First-principles data

Task: estimate the a photodiode's simulation (drift-diffusion, with G0W0's gap and AMSET on r2SCAN's bands) result for BeCs2I4 in P2_1/m (wavelength: 170, thickness: 100, diameter: 30, bias: 2, gap: G0W0, bands: semilocal).
Answer: photodetector bandwidth 8.82 GHz, QE (λ = 170 nm) 100 %, bandwidth × quantum efficiency 8.79 GHz and photocurrent density at saturation 17809.5 A/cm²